Simulation summary

r²SCAN+D3(BJ)+SOC run on monoclinic ScGaIn6Al2N10 (C2, #5) finished: formation energy referenced to the Imm2 phases of ScIn3AlN5 and GaIn3AlN5 = 2.218 meV atom⁻¹